| crystal | space group | theory | result |
|---|---|---|---|
| Ca4PdN | C2/c | r²SCAN | mean Bader basin volume (Ca) 18.2 Å³; mean Bader basin volume (Pd) 55.4 Å³; mean Bader basin volume (N) 23.5 Å³ |
| monoclinic Li4O12Te3V | P2, monoclinic | r²SCAN | calculated band gap 0.80 eV |
| orthorhombic CaGa4O8Pb | Imm2, orthorhombic | HSE | calculated band gap 4.80 eV |
| tetragonal Bi2LaPd9 | P4/mmm, tetragonal | r²SCAN | electrons per atom (filled shells, Bi 6s) 1.7; band centre from the Fermi level (filled shells, Bi 6s) -11.46 eV; electrons per atom (filled shells, Bi 6p) 2.9; band centre from the Fermi level (filled shells, Bi 6p) -4.62 eV |